Calculated properties

- Al (Fm-3m), Rh on Al's site at the 1/2⟨110⟩ 60° dislocation, Burgers vector 1/2⟨110⟩, line along ⟨110⟩, glide plane (111), one defect per 8.5 Å of line: GGA-PBEsol (remark: the same calculation in r2SCAN missed its lab check) dislocation binding energy Eb (Eb > 0 means attraction) 0.27 eV